First-principles data

Q: What does r2SCAN+rVV10 give for a free-standing (111) film of 6 cation layers cut from polar orthorhombic (Pca21) Hf0.5Zr0.5O2 (polar axis c, Hf and Zr in alternate planes, with 1 × (OH⁻ added on the positive face and H⁺ added on the negative face), doped with 1 Ge for Hf per 45 Å² cell, dopants in the middle layers) (remark: not checked against measurements)?
A: The mean bond-vector displacement upon doping in cation plane 1, counted from the positive polarization face is 0.01 Å, the mean bond-vector displacement upon doping in cation plane 2, counted from the positive polarization face is 0.02 Å, the mean bond-vector displacement upon doping in cation plane 3, counted from the positive polarization face is 0.08 Å, the mean bond-vector displacement upon doping in cation plane 4, counted from the positive polarization face is 0.22 Å, the mean bond-vector displacement upon doping in cation plane 5, counted from the positive polarization face is 0.08 Å and the mean bond-vector displacement upon doping in cation plane 6, counted from the positive polarization face is 0.02 Å.

Task: estimate the r2SCAN+rVV10 result for a slab model of the orthorhombic Pca21 ZrO₂ (001) surface (free-standing, 6 cation layers) (polar axis c, 1×2 cell, with 2 × (OH⁻ added on the positive face and H⁺ added on the negative face), doped with 1 Mg for Zr and 1 O vacancy per 53 Å² cell, dopants in the middle layers) (remark: not checked against measurements; the doped film is only metastable).
Answer: mean bond-vector displacement upon doping in cation plane 1, counted from the positive polarization face 0.02 Å, mean bond-vector displacement upon doping in cation plane 2, counted from the positive polarization face 0.04 Å, mean bond-vector displacement upon doping in cation plane 3, counted from the positive polarization face 0.16 Å, mean bond-vector displacement upon doping in cation plane 4, counted from the positive polarization face 0.33 Å, mean bond-vector displacement upon doping in cation plane 5, counted from the positive polarization face 0.55 Å and mean bond-vector displacement upon doping in cation plane 6, counted from the positive polarization face 0.50 Å